When Sn on In's site near the interface of amorphous HfO2 on amorphous In3GaZn2O8 (4.0 Å into the amorphous In3GaZn2O8 from interface 2, at a site bonded to 5 O) is calculated with hybrid DFT (HSE06) (remark: one site in one model; shallow levels aren't counted), the stable charge across the gap of amorphous In3GaZn2O8 is 1 e.